## melt-quenched amorphous InGaZnO$_{4}$ (quench rate 3 K/ps), In atom (bonded to 6 O; 2.65 Å from the defect) at interstitial H (charge -1; as a hydroxyl; nearest metals In at 2.5 Å, In at 2.5 Å, In at 2.7 Å, Zn at 2.8 Å and Zn at 2.8 Å)
r2SCAN meta-GGA results
remark: not checked against measurements; a learned potential made the glass; it may ionize in a larger cell; metals trap two of the electrons, and in HSE06 such forms are almost never as stable as charge +1; includes a lasting rearrangement of the glass; without the cell's charged background, about 0.2 eV higher per unit of positive charge; with the core hole its sign may differ
In 1s BE shift (initial state only) vs. mean In BE of the defect-free film: 0.12 eV
initial-state contribution to the In 1s binding energy shift, referenced to the same atom with no defect present: -0.25 eV